First-principles data

- O at an interstitial site in amorphous In-Ga-Zn oxide (In:Ga:Zn = 1:1:4 at. ratio), site geometry at q = 0: peroxide, O(1)–Zn 2.00 Å, O(1)–In 2.23 Å, O(2)–Zn 1.97, 1.98 Å: HISS (remark: a learned potential made the glass; not checked against measurements, and a related check on crystals missed; a single hole may be bound too weakly; one site in one model; includes a lasting rearrangement of the glass; a lower form of another sort isn't counted) effective correlation energy U -0.54 eV
- amorphous InGaZnO4 of low density (5.24 g/cm³), O atom (bonded to 1 In, 1 Ga and 1 Zn; 2.81 Å from the defect) at an O vacancy holding two H (charge 0; as two H on metals; the missing O was bonded to 1 In, 1 Ga and 1 Zn; nearest metals Ga at 1.7 Å, Zn at 1.8 Å, In at 2.7 Å, Zn at 2.8 Å and In at 3.5 Å): HSE06 on r²SCAN geometries (remark: such values missed their lab check; a learned potential made the glass) ¹⁷O quadrupole coupling C_Q (eQV_zz/h) 4.82 MHz
- gaseous In(OAc), name: (acetato)indium: ωB97M-V//ωB97X-D3(BJ) indium 5s content of the orbital vacated by vertical electron removal 46 %, oxygen 2p content of the orbital vacated by vertical electron removal 33 %, indium 5p content of the orbital vacated by vertical electron removal 12 %, carbon 2p content of the orbital vacated by vertical electron removal 5 %, r.m.s. radius of the orbital that loses an electron on vertical ionisation 2.1 Å
- gas-phase reaction InH2(OMe) → InH(OMe) + H: PBE0-D3(BJ) (remark: not checked against measurements) reaction enthalpy for bond cleavage at 298 K 278.8 kJ mol⁻¹, entropy change of the reaction at 298 K and 1 bar 128 J/(mol K)
- amorphous mixed oxide of indium, gallium and zinc in the atomic proportions 2:1:2, Zn atom (bonded to 4 O; 2.68 Å from the defect) at interstitial H (charge +1; as a hydroxyl; nearest metals Ga at 2.3 Å, Ga at 2.3 Å, Zn at 2.7 Å, In at 2.8 Å and Zn at 3.0 Å): LAK on r²SCAN geometries (remark: such values missed their lab check; a learned potential made the glass) ⁶⁷Zn NMR quadrupolar coupling parameter C_Q 21.7 MHz
- 0.25 ML O(hcp)/Ru(0001)-(2×2), Cl atom (bonded to Ti, and to 3 Ru of the surface) of intact adsorbed TiCl4, 0.99 nm⁻² coverage: RPBE ΔSCF on r²SCAN+rVV10 geometries (remark: its lab check passed, but had no case like this; partly dissociated, with a bond stretched by over 18%; at best metastable, as a reacted form is lower; a bond of the surface opens) binding energy E_b of the chlorine 2p3/2 level with respect to the Fermi energy after calibration to one experimental line 198.90 eV
- gas-phase reaction SeH(OH) → SeH + OH: a collision-limit estimate on r²SCAN-D4//PBE0-D3(BJ) (remark: not checked against measurements) upper-limit estimate of log10(k_∞ / s⁻¹) at T = 200 °C -10.9, upper-limit estimate of log10(k_∞ / s⁻¹) at T = 300 °C -6.1, upper-limit estimate of log10(k_∞ / s⁻¹) at T = 400 °C -2.7
- dried non-crystalline SiO2 with strained, surface-exposed Si and free OH at an areal density of 1.4 nm⁻², O atom (bonded to H and C) of intact adsorbed HCOOH, 0.69 nm⁻² coverage: PBEsol ΔSCF on r²SCAN+rVV10 geometries (remark: its lab check passed, but had no case like this; one small patch, and a learned potential made the glass; the surface is metastable, as it has a lower form; at best metastable, as a reacted form is lower; less sure, as electrons probably drifted into a level that the hole pulls down) BE(O 1s) relative to E_vac of the surface prior to adsorption (single-line experimental calibration) 542.48 eV, oxygen 1s core-electron binding energy shift (ΔCEBE) from the same level in the substrate 4.30 eV
- a-InZnO (In:Zn = 1:3), Zn atom (neighbours O at 1.90, 1.95 and 2.03 Å; nearest metal Zn at 2.66 Å; 2.04 Å from the defect) at an O vacancy (charge +1; the missing O was bonded to 1 In and 3 Zn; nearest metals Zn at 2.0 Å, Zn at 2.2 Å, In at 2.4 Å, Zn at 2.8 Å and Zn at 3.4 Å): r²SCAN (remark: not checked against measurements; a learned potential made the glass; it may ionize in a larger cell; the isotropic part lacks core polarization; this form is never the stable one in HSE06) isotropic ⁶⁷Zn hyperfine coupling constant 99.0 MHz, principal value of A(⁶⁷Zn) with the smallest magnitude 90.0 MHz, intermediate-magnitude ⁶⁷Zn A-tensor principal component 100 MHz, principal ⁶⁷Zn hyperfine coupling constant of largest magnitude 107 MHz
- monoclinic HfO2, pair made of a H interstitial and a S dopant on an O site, charge +1, on the O site with 3 Hf at 2.04 to 2.14 Å, atom: O with 1 H at 0.98 Å, 3 Hf at 2.22 to 2.27 Å, 2 O at 2.53 to 2.66 Å and 1 S at 2.67 Å, 1.0 Å from the defect: r²SCAN ΔSCF (remark: such values missed their lab check) O 1s core-level shift relative to the same site in the perfect crystal 2.15 eV, O 1s core-level binding energy shift relative to the average over O sites in the perfect crystal 1.91 eV, initial-state O 1s binding-energy shift with respect to the corresponding site in the pristine crystal 1.58 eV, ΔE_B(O 1s) due to final-state effects (vs. the same site in the pristine host) 0.57 eV
- gas-phase dissociative ionization e⁻ + CoCl2(NHMe2) → CoCl(NHMe2)⁺ + Cl + 2 e⁻: PBE0-D3(BJ)//ωB97X-D3(BJ) (remark: not checked against measurements) thermodynamic threshold (T = 0 K) 10.79 eV
- polar orthorhombic (space group No. 29) HfO2 co-substituted with Y (3.12% of cation sites) and Gd (3.12% of cation sites) plus compensating O-site vacancies (1.56% of O sites), fully relaxed, one Hf30YGdO63 SQS, uniform shift-across (SA) switching path through Pbcm, O passing through the cation planes: r²SCAN+rVV10 (remark: this method missed its lab check; real films switch at far lower fields) intrinsic switching field from the maximum slope of the energy path, forward 18.5 MV/cm, intrinsic coercive field from the maximum slope of the switching path, backward 18.1 MV/cm
- aqueous conversion of [Ce(NO3)(H2O)8]²⁺ (capped square antiprismatic, doublet, ligand bound by 1 O) to [Ce(NO3)(H2O)7]²⁺ (capped square antiprismatic, doublet, ligand bound by 2 O), balanced by liquid water; ligand, in any protonation state: nitrate: PBE0-D3(BJ)/SMD//B3LYP-D4 with no outer waters (remark: not checked against measurements) standard Gibbs free energy change at 25 °C -13.3 kJ mol⁻¹
- bare W(110), C atom (bonded to 3 H and C; one of 2 alike) of intact adsorbed tricarbonyl(2,3-dimethylbutadiene)ruthenium, coverage 0.88 per nm²: r²SCAN+rVV10 (remark: at best metastable, as a reacted form is lower) internuclear distance of the carbon-hydrogen bond 1.09 Å, C–C bond length 1.50 Å, height along the surface normal, measured from the adsorbate-free slab's topmost heavy atom 4.8 Å
- one excess H2O in molecular or dissociated (2 OH) form in a-InGaZnO (In/Ga/Zn = 1/3/2), at a site beside a void where it rests at charge 0 as two hydroxyls, with O bonded to Zn at 2.09 Å, In at 2.27 Å, In at 2.31 Å, and O bonded to Ga at 2.00 Å, Ga at 2.05 Å, Fermi level at the conduction band minimum, against water vapour: HSE (remark: a learned potential made the glass; not checked against measurements, and a related check on crystals missed; without dispersion; one site in one model) energy of formation for charge state 0 -0.40 eV
- pristine α-Al2O3(0001), surface Al atom (bonded to 3 O, and to Cl of the adsorbate; 0.3 Å above the adsorbate-free surface's top heavy atom) beside reacted SiCl4 (split into Cl3Si (on Al and O) and Cl (on Al)), 0.73 nm⁻² coverage: r²SCAN+rVV10 (remark: other products may be lower) shortest Al–O bond length 1.70 Å, maximum bond distance r_max(Al–O) 1.72 Å, surface–adsorbate Al–Cl bond length 2.41 Å